When Zr5ZnSb3 in P63/mcm is calculated with r2SCAN, the shear modulus is 75 GPa and the Young's modulus is 187 GPa.
We ran r2SCAN on hexagonal ZrNiIr in P6_3/mmc and found that its shear modulus is 71 GPa and its Young's modulus is 192 GPa.
We ran PBEsol on Ba4InSbO8 in Cmmm and found that its shear modulus is 50 GPa and its Young's modulus is 129 GPa.
We ran r2SCAN on monoclinic Bi3AsSe3 in P2_1/m and found that its shear modulus is 12 GPa and its Young's modulus is 30 GPa.
We ran r2SCAN on tetragonal ScNbSb in I4/mmm and found that its shear modulus is 50 GPa and its Young's modulus is 131 GPa.
When orthorhombic dithorium trisulfide (Th2S3) in Pnma is calculated with r²SCAN+rVV10, the shear modulus is 50 GPa and the Young's modulus is 128 GPa.
When cubic BaSrZrSnO6 in F-43m is calculated with r2SCAN, the shear modulus is 99 GPa and the Young's modulus is 247 GPa.
When monoclinic RbAuBi2 in P2/m is calculated with r²SCAN+rVV10, the shear modulus is 9 GPa and the Young's modulus is 23 GPa.
When cubic MnNiBi in F-43m is calculated with r2SCAN, the shear modulus is 44 GPa and the Young's modulus is 115 GPa.
When monoclinic Tc3NiP4 in Pm is calculated with r2SCAN, the shear modulus is 123 GPa and the Young's modulus is 309 GPa.
When Y3Cu9Al2 in Immm is calculated with r²SCAN+rVV10, the shear modulus is 40 GPa and the Young's modulus is 107 GPa.
When Ba2La2Se5 in Cmce is calculated with r²SCAN+rVV10, the shear modulus is 25 GPa and the Young's modulus is 66 GPa.
When orthorhombic Pr3GaO6 in Cmc2_1 is calculated with r2SCAN, the shear modulus is 54 GPa and the Young's modulus is 142 GPa.
When orthorhombic W3O8 in Pbam is calculated with r²SCAN+U, the shear modulus is 91 GPa and the Young's modulus is 237 GPa.
We ran r2SCAN on Zr3Mn2Ni4 in P-1 and found that its shear modulus is 82 GPa and its Young's modulus is 207 GPa.
We ran r²SCAN+U on cubic strontium ferrate(IV) and found that its shear modulus is 102 GPa and its Young's modulus is 255 GPa.
When Y9Sb5O5 in P4/n is calculated with r²SCAN+rVV10, the shear modulus is 45 GPa and the Young's modulus is 116 GPa.
We ran r2SCAN on cubic AuGe63 in P-43m and found that its shear modulus is 40 GPa and its Young's modulus is 100 GPa.
When tetragonal Pd5Ag2Sb in I4/mmm is calculated with r2SCAN, the shear modulus is 41 GPa and the Young's modulus is 111 GPa.
When stoiberite (Cu5V2O10) is calculated with r²SCAN+U, the shear modulus is 36 GPa and the Young's modulus is 90 GPa.
We ran r2SCAN on monoclinic Mg4Cu in C2/m and found that its shear modulus is 17 GPa and its Young's modulus is 45 GPa.
We ran r2SCAN on triclinic Ba2Ti11O24 in P1 and found that its shear modulus is 52 GPa and its Young's modulus is 137 GPa.
When Ti2GaN MAX phase is calculated with r²SCAN+rVV10, the shear modulus is 124 GPa and the Young's modulus is 300 GPa.
We ran PBEsol on hexagonal BaNbS3 in P6_3/mmc and found that its shear modulus is 16 GPa and its Young's modulus is 44 GPa.